* amorphous Ru48Mo12N40, melt-quenched: r2SCAN on PBEsol geometries (remark: some light atoms bonded to each other; not fully relaxed; a learned potential made the glass) estimated proportion of the projected density of states (PDOS) at EF due to Ru 78 %, estimated proportion of the projected density of states (PDOS) at EF due to Mo 14 %, estimated proportion of the projected density of states (PDOS) at EF due to N 7 %
* amorphous Ru48Al12N40, melt-quenched: r2SCAN on PBEsol geometries (remark: some light atoms bonded to each other; not fully relaxed; a learned potential made the glass) estimated proportion of the projected density of states (PDOS) at EF due to Ru 91 %, estimated proportion of the projected density of states (PDOS) at EF due to Al 0.0 %, estimated proportion of the projected density of states (PDOS) at EF due to N 9 %
* amorphous Ru48W12N40, melt-quenched: r2SCAN on PBEsol geometries (remark: a learned potential made the glass) estimated proportion of the projected density of states (PDOS) at EF due to Ru 82 %, estimated proportion of the projected density of states (PDOS) at EF due to W 11 %, estimated proportion of the projected density of states (PDOS) at EF due to N 7 %
* Mo (space group Im-3m), randomly placed Br atoms on Mo sites, 6.0 per 100 lattice sites: r2SCAN on PBEsol geometries approx. Mo share of PDOS(EF) 98 %, approx. Br share of PDOS(EF) 2 %
* amorphous phase of Ru45W30N25, melt-and-quench method: r2SCAN on PBEsol geometries (remark: a learned potential made the glass) estimated proportion of the projected density of states (PDOS) at EF due to Ru 67 %, estimated proportion of the projected density of states (PDOS) at EF due to W 28 %, estimated proportion of the projected density of states (PDOS) at EF due to N 4 %
* Ta (space group Im-3m), randomly placed Ti atoms on Ta sites, N_defects/N_sites = 25.0/100: r2SCAN on PBEsol geometries approx. Ta share of PDOS(EF) 71 %, approx. Ti share of PDOS(EF) 29 %
* Al3Sc (space group Pm-3m), randomly placed interstitial F atoms, N_defects/N_sites = 12.0/100: r2SCAN on PBEsol geometries (remark: the interstitials may not be on their most stable site; not fully relaxed) approx. Sc share of PDOS(EF) 67 %, approx. Al share of PDOS(EF) 30 %, approx. F share of PDOS(EF) 2 %
* NiAl (space group Pm-3m), randomly placed W atoms on Al sites, concentration 6% on the aluminum sublattice, 2.8 per 100 sites overall: r2SCAN on PBEsol geometries approx. Ni share of PDOS(EF) 84 %, approx. Al share of PDOS(EF) 7 %, approx. W share of PDOS(EF) 10 %
* amorphous Ru45Ta30N25, melt-quenched: r2SCAN on PBEsol geometries (remark: a learned potential made the glass) estimated proportion of the projected density of states (PDOS) at EF due to Ru 73 %, estimated proportion of the projected density of states (PDOS) at EF due to Ta 23 %, estimated proportion of the projected density of states (PDOS) at EF due to N 4 %
* amorphous phase of Ru48Si12O40, melt-and-quench method: r2SCAN on PBEsol geometries (remark: its elements have begun to separate, so it may depend on the cell's size; not fully relaxed; a learned potential made the glass) estimated proportion of the projected density of states (PDOS) at EF due to Ru 95 %, estimated proportion of the projected density of states (PDOS) at EF due to Si 0.0 %, estimated proportion of the projected density of states (PDOS) at EF due to O 5 %
* Ru2Al3 (space group I4/mmm), randomly placed Cl atoms on Al sites, concentration 10% on the aluminum sublattice, 6.0 per 100 sites overall: r2SCAN on PBEsol geometries approx. Al share of PDOS(EF) 8 %, approx. Ru share of PDOS(EF) 87 %, approx. Cl share of PDOS(EF) 5 %
* Al (space group Fm-3m), randomly placed Ga atoms on Al sites, N_defects/N_sites = 25.0/100: r2SCAN on PBEsol geometries (remark: a cell changed shape, which a film might not allow) approx. Al share of PDOS(EF) 52 %, approx. Ga share of PDOS(EF) 48 %
* Ir (space group Fm-3m), randomly placed F atoms on Ir sites, N_defects/N_sites = 5.8/100: r2SCAN on PBEsol geometries (remark: many defects may have changed form on relaxing) approx. Ir share of PDOS(EF) 99 %, approx. F share of PDOS(EF) 1 %
* CoSi2 (space group Fm-3m), randomly placed Si vacancies, 18% Si-site defects, equivalent to 12.1 in every 100 lattice sites, spins initialized ferromagnetically: PBEsol (remark: the lattice partly rebuilt itself on relaxing; a cell changed shape, which a film might not allow; not fully relaxed) approx. Co share of PDOS(EF) 84 %, approx. Si share of PDOS(EF) 16 %
* W (space group Im-3m), randomly placed Hf atoms on W sites, N_defects/N_sites = 12.0/100: r2SCAN on PBEsol geometries approx. W share of PDOS(EF) 87 %, approx. Hf share of PDOS(EF) 13 %